Simulation summary

Compound, Symmetry, Functional, Result
monoclinic NaSr2IrO6, P21/c, DFT (r2SCAN), "electrons per atom (filled shells, Ir 5d) 5.8; band centre from the valence band top (filled shells, Ir 5d) -5.75 eV; electrons per atom (filled shells, O 2p) 5.0; band centre from the valence band top (filled shells, O 2p) -2.50 eV"
K2PbHgF6, P4mm, DFT (r2SCAN), "electrons per atom (filled shells, K 3p) 6.0; band centre from the valence band top (filled shells, K 3p) -12.51 eV; electrons per atom (filled shells, Pb 6s) 1.8; band centre from the valence band top (filled shells, Pb 6s) -5.12 eV; electrons per atom (filled shells, Pb 6p) 0.7; band centre from the valence band top (filled shells, Pb 6p) -3.88 eV"
La2Pd3PtSb4, P-4m2, DFT (r2SCAN), "electrons per atom (filled shells, Pt 5d) 9.1; band centre from the Fermi level (filled shells, Pt 5d) -3.47 eV; electrons per atom (filled shells, Sb 5s) 1.6; band centre from the Fermi level (filled shells, Sb 5s) -9.96 eV; electrons per atom (filled shells, Sb 5p) 3.4; band centre from the Fermi level (filled shells, Sb 5p) -3.73 eV"
monoclinic Ba4SnP, C2/c, DFT (r2SCAN), "electrons per atom (filled shells, P 3p) 5.0; band centre from the Fermi level (filled shells, P 3p) -1.89 eV"
tetragonal BaCoF4, I4/mcm, r2SCAN+U, "electrons per atom (filled shells, Ba 5p) 5.9; band centre from the valence band top (filled shells, Ba 5p) -10.14 eV; electrons per atom (filled shells, Co 3d) 7.1; band centre from the valence band top (filled shells, Co 3d) -2.42 eV; electrons per atom (filled shells, F 2p) 5.8; band centre from the valence band top (filled shells, F 2p) -3.22 eV"
orthorhombic KRaP, Pnma, r2SCAN+rVV10, "electrons per atom (filled shells, K 3p) 6.0; band centre from the valence band top (filled shells, K 3p) -14.63 eV; electrons per atom (filled shells, P 3p) 4.9; band centre from the valence band top (filled shells, P 3p) -0.67 eV"
rhombohedral La4Ni3Pb4, R3, DFT (r2SCAN), "electrons per atom (filled shells, La 5d) 2.2; band centre from the Fermi level (filled shells, La 5d) -1.98 eV; electrons per atom (filled shells, La 4f) 0.2; band centre from the Fermi level (filled shells, La 4f) -1.53 eV; electrons per atom (filled shells, Ni 3d) 8.9; band centre from the Fermi level (filled shells, Ni 3d) -1.83 eV"
tetragonal La2NTe, P4/nmm, r2SCAN+rVV10, "electrons per atom (filled shells, Te 5s) 1.6; band centre from the Fermi level (filled shells, Te 5s) -12.22 eV; electrons per atom (filled shells, Te 5p) 4.5; band centre from the Fermi level (filled shells, Te 5p) -3.97 eV"
tetragonal Ti2NiPdAu2Al2, P-4m2, DFT (r2SCAN), "electrons per atom (filled shells, Ti 3d) 2.9; band centre from the Fermi level (filled shells, Ti 3d) -2.26 eV; electrons per atom (filled shells, Ni 3d) 8.9; band centre from the Fermi level (filled shells, Ni 3d) -1.86 eV; electrons per atom (filled shells, Pd 4d) 9.3; band centre from the Fermi level (filled shells, Pd 4d) -3.62 eV"
orthorhombic Rb2NaAgSe2, Ibam, r2SCAN+rVV10, "electrons per atom (filled shells, Rb 4p) 6.0; band centre from the valence band top (filled shells, Rb 4p) -11.14 eV; electrons per atom (filled shells, Ag 4d) 9.9; band centre from the valence band top (filled shells, Ag 4d) -3.07 eV; electrons per atom (filled shells, Se 4p) 5.3; band centre from the valence band top (filled shells, Se 4p) -1.40 eV"
orthorhombic Rh2B, Fdd2, DFT (r2SCAN), "electrons per atom (filled shells, Rh 4d) 8.1; band centre from the Fermi level (filled shells, Rh 4d) -2.96 eV; electrons per atom (filled shells, B 2p) 2.4; band centre from the Fermi level (filled shells, B 2p) -4.50 eV"
triclinic Nd2(C2O4)(HPO3)2·4H2O, P-1, DFT (r2SCAN), "electrons per atom (filled shells, P 3p) 1.4; band centre from the valence band top (filled shells, P 3p) -4.95 eV; electrons per atom (filled shells, O 2p) 4.9; band centre from the valence band top (filled shells, O 2p) -2.73 eV"